With r2SCAN, we obtain for Pd$_5$Au$_6$In (Cmmm) a resistivity–mean free path product along the worst axis of 13.1 ×10⁻¹⁶ Ω m².

Calculations on CsVP$_2$O$_7$ (P2$_1$/c) with r2SCAN+U yield an incompressibility of 63 GPa.